DFT results

Na2LaBiTeS3 (Pm) (+0.5% uniaxial strain along [001]) was studied in r²SCAN, where its largest Bi–ligand distance in the first coordination shell equals 3.055 Å and its avg. transverse strain ε$_{T}$ equals -0.161 %.